Calculations on absorbed moisture (a single H2O, molecular or as two -OH groups) in low-density amorphous InGaZnO4 at 4.75 g/cc (at a site beside a void where it rests at charge 0 as two hydroxyls, with O bonded to Ga at 1.84 Å, In at 2.45 Å, and O bonded to Zn at 1.92 Å, In at 2.25 Å) with HISS (remark: a learned potential made the glass; not checked against measurements, and a related check on crystals missed; one site in one model) yield an energy as two hydroxyls less that as the whole molecule of -0.43 eV.